PBEsol ΔSCF on r2SCAN+rVV10 geometries run on hydroxylated (-111) surface of monoclinic HfO2 with 2.3 terminal and 2.3 bridging OH groups per nm², surface O atom (bonded to 3 Hf, and to Hf of the adsorbate; 1.1 Å below the adsorbate-free surface's top heavy atom) beside the adsorbed product of the step O-HfBr3* + H2O → O-HfBr2(OH)* + HBr (earlier: HfBr4 binds at O-H and loses Br as HBr), at a coverage of 0.76/nm² (remark: its lab check passed, but had no case like this; the product may have lower forms) finished: O 1s core-level binding energy (CLBE, from the surface's pre-adsorption vacuum level, aligned to one measured peak) = 535.63 eV, O 1s chemical shift referenced to the substrate's own O 1s line = 0.28 eV
PBEsol ΔSCF on r2SCAN+rVV10 geometries run on (101)-oriented α-cristobalite SiO2 with a single-silanol surface concentration of 4.9 × 10¹⁴ cm⁻², O atom (bonded to C and Al) of intact adsorbed Al(OiPr)3, at a coverage of 0.61/nm² (remark: its lab check passed, but had no case like this) finished: O 1s core-level binding energy (CLBE, from the surface's pre-adsorption vacuum level, aligned to one measured peak) = 536.38 eV, O 1s chemical shift referenced to the substrate's own O 1s line = -1.56 eV